non-crystalline InGaZnO4 formed by cooling at 270 kelvin per picosecond, O atom (neighbours Zn at 1.89 Å (which has 4 O), Zn at 1.97 Å (5 O), In at 2.09 Å (6 O)), quenched, defect-free, sample ID 2 by HSE06 ΔSCF on r2SCAN geometries (remark: not checked against measurements; a learned potential made the glass) -> O 1s core-level shift (CLS) from the mean O binding energy in the pristine film -0.73 eV